{"formula": "rocksalt MgO", "case": "gallium incorporated on the magnesium sublattice, charge 0, spin 1/2, about Oh symmetry, nucleus: Mg with 6 O at 2.10 Å, 5.95 Å from the atom with the most spin, mean of 12 alike", "xc": "PBEsol on HSE06 geometries", "remark": "this charge is never the stable one", "CQ(²⁵Mg) [MHz]": -0.13, "Voronoi spin population of the atom [electrons]": 0.002}